Simulation summary

With r2SCAN+rVV10, we obtain for a wurtzite-phase Al$_{0.86}$Sc$_{0.14}$N(0001) layer between two aluminum (111) contacts held at the same potential (8 cation monolayers, ordered supercell with zigzag chains of the less abundant cation, fcc Al strained to match the film in-plane, atomically abrupt single-domain model, interface at the tail of P) (remark: not checked against measurements; an electrode reconstructed) a number of contacts from film N to electrode Al, normalized by interface area of 11.5 per nm², a minimum N(film)–Al(electrode) interatomic distance d$_{min}$ of 1.90 Å, an average N(film)–Al(electrode) bond length of 1.92 Å, an Al(film)–Al(electrode) contacts per unit interface area of 1.6 per nm², a minimum Al–Al contact distance across the film/electrode interface of 2.85 Å and a ⟨d⟩ of Al(film)–Al(electrode) contacts of 2.85 Å.